Y6Zn5Ge [Cmmm] was studied in r2SCAN, where its number of 4p electrons per germanium atom in filled states equals 3.3 and its DOS-weighted average of E − EF over occupied Ge 4p states equals -2.31 eV.
LaPd4Au2 [I4/mmm] was studied in r2SCAN, where its number of 5d electrons per lanthanum atom in filled states equals 1.9, its DOS-weighted average of E − EF over occupied La 5d states equals -3.10 eV, its number of 4f electrons per lanthanum atom in filled states equals 0.2, its DOS-weighted average of E − EF over occupied La 4f states equals -2.31 eV, its number of 4d electrons per palladium atom in filled states equals 9.4 and its DOS-weighted average of E − EF over occupied Pd 4d states equals -2.50 eV.
Within r2SCAN, CaCu8Sb4 [I4/m] is found to have a number of 3d electrons per copper atom in filled states of 9.8, a DOS-weighted average of E − EF over occupied Cu 3d states of -3.14 eV, a number of 5s electrons per antimony atom in filled states of 1.7, a DOS-weighted average of E − EF over occupied Sb 5s states of -9.76 eV, a number of 5p electrons per antimony atom in filled states of 4.1 and a DOS-weighted average of E − EF over occupied Sb 5p states of -3.44 eV.
Within r2SCAN+U, Cu2Te2O5Cl2 [P-4] is found to have a number of 3d electrons per copper atom in filled states of 9.2, a barycentre of the filled part of the Cu 3d band referenced to the valence band edge Ev of -3.36 eV, a number of 5s electrons per tellurium atom in filled states of 1.4, a barycentre of the filled part of the Te 5s band referenced to the valence band edge Ev of -8.46 eV, a number of 5p electrons per tellurium atom in filled states of 1.9 and a barycentre of the filled part of the Te 5p band referenced to the valence band edge Ev of -4.51 eV.
Within r2SCAN+U, CaFe3Si2O8(OH) [P2_1/c] is found to have a number of 3d electrons per iron atom in filled states of 6.0, a barycentre of the filled part of the Fe 3d band referenced to the valence band edge Ev of -4.55 eV, a number of 1s electrons per hydrogen atom in filled states of 0.3, a barycentre of the filled part of the H 1s band referenced to the valence band edge Ev of -7.76 eV, a number of 3p electrons per silicon atom in filled states of 0.9 and a barycentre of the filled part of the Si 3p band referenced to the valence band edge Ev of -6.09 eV.
Within r2SCAN, Sc3Fe7B2 [R-3m] is found to have a number of 3d electrons per scandium atom in filled states of 1.9, a DOS-weighted average of E − EF over occupied Sc 3d states of -1.94 eV, a number of 3d electrons per iron atom in filled states of 6.8, a DOS-weighted average of E − EF over occupied Fe 3d states of -2.62 eV, a number of 2p electrons per boron atom in filled states of 2.8 and a DOS-weighted average of E − EF over occupied B 2p states of -4.04 eV.
copper hypophosphite (Cu(H2PO2)2) [Pbca] was studied in r2SCAN+rVV10, where its number of 3d electrons per copper atom in filled states equals 9.2, its barycentre of the filled part of the Cu 3d band referenced to the valence band edge Ev equals -1.66 eV, its number of 1s electrons per hydrogen atom in filled states equals 1.0, its barycentre of the filled part of the H 1s band referenced to the valence band edge Ev equals -4.89 eV, its number of 3p electrons per phosphorus atom in filled states equals 1.9 and its barycentre of the filled part of the P 3p band referenced to the valence band edge Ev equals -5.73 eV.
Pb5Bi2Se8 [P-3m1] was studied in r2SCAN+rVV10, where its number of 4p electrons per selenium atom in filled states equals 4.6 and its barycentre of the filled part of the Se 4p band referenced to the valence band edge Ev equals -2.48 eV.
Ta10SeS3 [P4mm] was studied in r2SCAN+rVV10, where its number of 5d electrons per tantalum atom in filled states equals 4.0, its DOS-weighted average of E − EF over occupied Ta 5d states equals -2.41 eV, its number of 4p electrons per selenium atom in filled states equals 4.3, its DOS-weighted average of E − EF over occupied Se 4p states equals -5.11 eV, its number of 3p electrons per sulfur atom in filled states equals 4.4 and its DOS-weighted average of E − EF over occupied S 3p states equals -5.78 eV.
Within r2SCAN, Sr2Pt3AuSn4 [P-4m2] is found to have a number of 5p electrons per tin atom in filled states of 3.0 and a DOS-weighted average of E − EF over occupied Sn 5p states of -3.24 eV.
Within r2SCAN, La4Ir2F [Fd-3m] is found to have a number of 2p electrons per fluorine atom in filled states of 5.5 and a DOS-weighted average of E − EF over occupied F 2p states of -7.36 eV.
Within r2SCAN+rVV10, C13H12FNO4 [P-1] is found to have a number of 2p electrons per nitrogen atom in filled states of 3.3, a barycentre of the filled part of the N 2p band referenced to the valence band edge Ev of -6.29 eV, a number of 2p electrons per fluorine atom in filled states of 5.3 and a barycentre of the filled part of the F 2p band referenced to the valence band edge Ev of -5.93 eV.